Calculated properties

| crystal | symmetry | method | result |
|---|---|---|---|
| orthorhombic TiV3W4 intermetallic | #47 | r²SCAN | mean Bader charge on titanium atoms 1.16 e; mean Bader charge on vanadium atoms 0.72 e; mean Bader charge on tungsten atoms -0.83 e |
| monoclinic Ba2Pt3IrO12 (barium platinum iridium oxide) | #12 | r²SCAN | mean Bader charge on barium atoms 1.71 e; mean Bader charge on platinum atoms 1.82 e; mean Bader charge on iridium atoms 2.22 e; mean Bader charge on oxygen atoms -0.92 e |
| hexagonal ScInAl intermetallic | #187 | r²SCAN | mean Bader charge on scandium atoms 1.33 e; mean Bader charge on indium atoms -1.53 e; mean Bader charge on aluminum atoms 0.20 e |
| MoIr2Ge3 | Pmc21 | r²SCAN | mean Bader charge on molybdenum atoms 0.59 e; mean Bader charge on iridium atoms -0.69 e; mean Bader charge on germanium atoms 0.26 e |
| orthorhombic La5Sn4 intermetallic | #62 | r²SCAN | mean Bader charge on lanthanum atoms 1.37 e; mean Bader charge on tin atoms -1.71 e |
| monoclinic Sc4AuAsSe2 | #10 | r²SCAN | mean Bader charge on scandium atoms 1.64 e; mean Bader charge on gold atoms -1.82 e; mean Bader charge on arsenic atoms -1.80 e; mean Bader charge on selenium atoms -1.47 e |
| tetragonal Ca4Ag3Ga intermetallic | #123 | r²SCAN | mean Bader charge on calcium atoms 1.33 e; mean Bader charge on silver atoms -1.30 e; mean Bader charge on gallium atoms -1.43 e |
| Sr3La | P-6m2 | r²SCAN | mean Bader charge on strontium atoms 0.40 e; mean Bader charge on lanthanum atoms -1.02 e |